*C2H2 + *O → *CHC + *OH on Ir(100) / RPBE//rev-vdW-DF2 / activation barrier from the separately adsorbed reactants: 1.39 eV
the reaction Hf(N(CH3)2)3(NH2)(Cp)* + H* → Hf(N(CH3)2)2(NH2)(Cp)* + HN(CH3)2* on Hf/N-terminated HfN(100) / rev-vdW-DF2 (remark: this method missed its lab check; a much lower path may exist) / activation barrier from the separately adsorbed reactants: 1.81 eV
the reaction cod* + O* → cyclo[CH2CH2CHCHCH2CHCHCH]* + OH* on Pt(111), cod: 1,5-cyclooctadiene / rev-vdW-DF2 (remark: this method missed its lab check) / activation barrier from the separately adsorbed reactants: 0.98 eV
the reaction iPr-dad* + O* → CH3CH(CH3)NCHCHNC(CH3)CH3* + OH* on Ni(111), iPr-dad: 1,4-diisopropyl-1,4-diazabutadiene / r2SCAN+rVV10//rev-vdW-DF2 (remark: the same calculation in rev-vdW-DF2 missed its lab check) / activation barrier from the separately adsorbed reactants: 1.01 eV
reaction RhCl3* + H* → RhCl2* + HCl* on Si-terminated MnP-type RhSi(011) (axes b < a < c) precovered with 15.2 H per nm², 1.58 nm² surface supercell / r2SCAN+rVV10//rev-vdW-DF2 (remark: the same calculation in rev-vdW-DF2 missed its lab check on clean surfaces' barriers; an adsorbed state may be short-lived; the barrier may be too low, as DFT didn't follow the whole path; a lower path may have been missed) / activation barrier from the separately adsorbed reactants: 1.48 eV
reaction Rh(hfac)(CO)2* + O* → Rh(CO)2* + CF3C(O)2CHC(CF3)O* on Rh(111) precovered with 7.6 O per nm², 1.57 nm² cell, hfac: hexafluoroacetylacetonate / optB88-vdW//rev-vdW-DF2 (remark: the same calculation in rev-vdW-DF2 missed its lab check on clean surfaces' barriers; the layer rearranges into a higher form than its reference, and a lower one may exist; the layer has a lower arrangement that the search missed; the search may have missed a lower arrangement of the layer; the barrier may be too low, as DFT didn't follow the whole path; DFT didn't follow the whole path) / activation barrier from the separately adsorbed reactants: 2.02 eV
reaction TiCl4* + Al* → TiCl3* + AlCl* on Al-terminated γ-TiAl(110) precovered with 17.5 Al per nm², 1.37 nm² surface supercell / RPBE//rev-vdW-DF2 (remark: the barrier may be too low, as DFT didn't follow the whole path; DFT didn't follow the whole path) / activation barrier from the separately adsorbed reactants: 0.10 eV
reaction Zr(CH3)* + H* → Zr* + CH4* on Al-terminated D023-ZrAl3(110) / optB88-vdW//rev-vdW-DF2 (remark: the same calculation in rev-vdW-DF2 missed its lab check; the saddle is only one stage's, and another may be higher; a lower minimum lies just before the saddle; DFT didn't follow the whole path) / activation barrier from the separately adsorbed reactants: 0.55 eV
reaction of adsorbed Al(CH3)2 with adsorbed CoCl2 to form adsorbed Al(CH3)2Cl and CoCl on Co(0001) / rev-vdW-DF2 (remark: this method missed its lab check; the path may rise further; only an estimate, as no saddle converged; a reactant or product has no intact minimum; further bonds break past the saddle) / activation barrier from the separately adsorbed reactants: 0.26 eV
the reaction Cu(dmap)* + H* → Cu* + Hdmap* on Al/Cu-terminated η2-CuAl(001) (axes b < c < a), Hdmap: 1-dimethylamino-2-propanol, dmap: 1-dimethylamino-2-propoxide / RPBE//rev-vdW-DF2 (remark: the saddle is only one stage's, and another may be higher; DFT didn't follow the whole path) / activation barrier from the separately adsorbed reactants: 2.02 eV
reaction Ti(N(CH3)2)3(Cp)* + H* → Ti(N(CH3)2)3* + CpH* on N/Ti-terminated TiN(100) / RPBE//rev-vdW-DF2 (remark: the path may rise further; a lower path, on which other bonds change too, may exist; only an estimate, as no saddle converged) / activation barrier from the separately adsorbed reactants: 0.75 eV
reaction MoO2Br2* + SiCl3* → MoO2Br* + SiBrCl3* on Mo/Si-terminated tetragonal MoSi2(110) / RPBE//rev-vdW-DF2 / activation barrier from the separately adsorbed reactants: 0.78 eV
H2O_ads + O_ads → 2 OH_ads over Ni2Al3(10-11) with Al termination / RPBE//rev-vdW-DF2 / activation barrier from the separately adsorbed reactants: 0.17 eV
reaction Ru(CH3)Cp(CO)2* + H* → RuCp(CO)2* + CH4* on Ru(0001) precovered with 10.1 H per nm², 1.59 nm² surface supercell / RPBE//rev-vdW-DF2 (remark: the search may have missed a lower arrangement of the layer) / activation barrier from the separately adsorbed reactants: 1.01 eV
surface step AlF* + H* → Al* + HF* on a RuAl(110) surface terminated by both Al and Ru / optB88-vdW//rev-vdW-DF2 (remark: the same calculation in rev-vdW-DF2 missed its lab check; the top lies below the separated reactants or products) / activation barrier from the separately adsorbed reactants: 2.29 eV
reaction Cu(dmap)2* + H* → Cu(dmap)* + Hdmap* on Al/Cu-terminated θ-CuAl2(101), Hdmap: 1-dimethylamino-2-propanol, dmap: 1-dimethylamino-2-propoxide / RPBE//rev-vdW-DF2 (remark: a bond is so stretched that an adsorbate may be little more than its pieces; the barrier may be far too high, as the path may not begin at the reactant's lowest pose; only an estimate, as no saddle converged) / activation barrier from the separately adsorbed reactants: 0.79 eV